BaSiF6 (barium silicofluoride) in No. 166, (11-20) surface, slab thickness = 14.4 Å by HSEsol+SOC → calculated E_g^dir 9.301 eV
Sn4Ge4Se5Te3 in Pm, sheet, 2 layers by HSE06 (remark: doubtful: the cells may differ in a second way, such as a distortion that only some of them made, so their differences needn't come from the stated change) → calculated E_g^dir 0.636 eV